Calculated properties

Within r2SCAN+rVV10, substitutional tellurium on the silicon site (Te_Si) in zinc-blende silicon carbide (1-in-16 replacement) (remark: doubtful: it includes the strain energy of another functional's geometry) is found to have a substitution energy of 7.11 eV. Within PBEsol+DMFT, substitutional bismuth on the sulfur site (Bi_S) (site 3 of 4) in VZrS4 (space group Pc) (1-in-16 replacement) is found to have a largest lasting moment of a d shell in the paramagnet of 2.036 μB and a largest instantaneous moment of a d shell of 2.442 μB.